crystal, space group, case, functional, remark, result
Sb2Te3, -, "recoiling Sb atom, tetradymite structure, bonded to 6 Te, 140-atom cell at 0 K, at r2SCAN+rVV10's lattice, kicked along [-0.49 -0.51 1 -0.26], 24° from pointing at a bonded neighbour, on a line that passes 1.3 Å from the Te atom 2.9 Å ahead, one trajectory after a recoil of 13.1 eV", DFT-r2SCAN, not checked against measurements, max. PE over trajectory frames (perfect lattice taken as zero) 9.85 eV
gallium antimonide (GaSb), F-43m, "Sb primary knock-on atom (PKA), primary knock-on atom with 4 bonds to Ga, initial kinetic energy 17.2 eV, directed along [-0.08 -1 -0.75], 33° from head-on with a bonded neighbor, aimed 0.7 Å wide of the Sb atom 4.3 Å ahead, one 144-atom simulation at 0 K", r2SCAN molecular dynamics, -, "PE at 75.79 fs, referenced to the perfect lattice 8.31 eV; PE at 113.71 fs, referenced to the perfect lattice 11.12 eV; PE at 173.84 fs, referenced to the perfect lattice 13.11 eV; PE at 256.34 fs, referenced to the perfect lattice 13.47 eV; PE at 383.84 fs, referenced to the perfect lattice 11.73 eV; PE at 578.84 fs, referenced to the perfect lattice 10.38 eV"
BN, -, "recoiling N atom, hexagonal BN structure, bonded to 3 B, 192-atom cell at 0 K, at r2SCAN+rVV10's lattice, kicked along [1 -0.55 -0.45 -0.43], 45° from pointing at a bonded neighbour, on a line that passes 0.6 Å from the N atom 5.0 Å ahead, one trajectory after a recoil of 24.8 eV", PBEsol on r2SCAN geometries, not checked against measurements, max. PE over trajectory frames (perfect lattice taken as zero) 17.06 eV
gallium phosphide (GaP), F-43m, "Ga primary knock-on atom (PKA), primary knock-on atom with 4 bonds to P, given 17.2 eV of kinetic energy along [-1 -0.72 0.65], 11° from head-on with a bonded neighbor, aimed 0.5 Å wide of the P atom 2.3 Å ahead, one 144-atom simulation at 0 K", r2SCAN molecular dynamics, -, "PE at 650.77 fs, referenced to the perfect lattice 10.31 eV"
gallium nitride (GaN), P63mc, "N primary knock-on atom (PKA), hexagonal wurtzite lattice, struck atom bound to 4 gallium atoms, cell of 192 atoms at 0 K, a single 29.7 eV recoil in the [-0.37 1 -0.63 0.32] direction, 20° from heading straight for a bonded atom, initial line of flight missing the gallium atom 1.8 Å ahead by 0.7 Å", RPBE on r2SCAN geometries, not checked against measurements; may depend on the k-points and the cell's size, max. PE over trajectory frames (perfect lattice taken as zero) 22.13 eV
tungsten diselenide (WSe2), -, "Se primary knock-on atom (PKA), 2H polytype, 3-fold W-coordinated, 150-atom supercell at 0 K, r2SCAN+rVV10 lattice constants, recoil along [-0.18 -0.82 1 0.12], 50° from the nearest bond direction, impact parameter 0.8 Å to the W atom 4.1 Å ahead, single trajectory at a 51.4 eV recoil", RPBE on r2SCAN geometries, not checked against measurements, max. PE over trajectory frames (perfect lattice taken as zero) 38.10 eV
aluminum fluoride (AlF3), -, "Al primary knock-on atom (PKA), α-AlF3, CN = 6 (F), 176 atoms, 0 K, knock-on along the Miller–Bravais direction [0.3 0.7 -1 0.59], 9° from the closest bond, miss distance 0.3 Å to the F atom 1.8 Å in front, one MD run with 67.5 eV PKA energy", HSE06 on r2SCAN geometries, not checked against measurements, max. PE over trajectory frames (perfect lattice taken as zero) 47.01 eV
aluminum antimonide (AlSb), F-43m, "Sb primary knock-on atom (PKA), E_PKA = 13.1 eV, single run, coordination 4 Al, 144-atom box, 0 K, recoil angle ≈3° to [100] and 52° to a PKA-to-neighbor bond vector, impact parameter b = 2.0 Å for Al 4.7 Å ahead", RPBE on r2SCAN geometries, not checked against measurements, max. PE over trajectory frames (perfect lattice taken as zero) 9.71 eV
ordered In0.5Ga0.5As, -, "As primary knock-on atom (PKA), zinc blende with CuAu ordering, recoil atom bonded to 2 Ga and 2 In, 144-atom cell, T = 0 K, recoil about 3° off [-1-1-1], 2° away from the closest nearest-neighbour bond direction, passing 0.1 Å from the In atom 2.6 Å ahead, one MD trajectory, recoil energy 11.9 eV", HSE06 on r2SCAN geometries, not checked against measurements, max. PE over trajectory frames (perfect lattice taken as zero) 9.95 eV
aluminum arsenide (AlAs), F-43m, "Al primary knock-on atom (PKA), PKA coordinated by 4 As, 144-atom supercell, 0 K, recoil about 3° off [110] and 38° from the direction to a bonded neighbor, impact parameter 0.2 Å with the Al atom 4.0 Å ahead, single trajectory, PKA energy 11.9 eV", r2SCAN molecular dynamics, -, "PE at 37.33 fs, referenced to the perfect lattice 5.55 eV; PE at 53.33 fs, referenced to the perfect lattice 7.73 eV; PE at 82.07 fs, referenced to the perfect lattice 8.44 eV; PE at 120.8 fs, referenced to the perfect lattice 9.33 eV; PE at 183.79 fs, referenced to the perfect lattice 8.88 eV; PE at 271.44 fs, referenced to the perfect lattice 7.76 eV"
IGZO (InGaZnO4), -, "O primary knock-on atom (PKA), layered, Ga/Zn-ordered structure, axes b < a < c, bonded to 2 Ga and 2 Zn, 182-atom cell at 0 K, kicked about 3° off [-100], 58° from pointing at a bonded neighbour, on a line that passes 0.5 Å from the Ga atom 3.9 Å ahead, one trajectory after a recoil of 24.8 eV", r2SCAN molecular dynamics, "may be off, as a trajectory didn't conserve energy well", "PE at 314.54 fs, referenced to the perfect lattice 11.96 eV; PE at 468.28 fs, referenced to the perfect lattice 10.36 eV"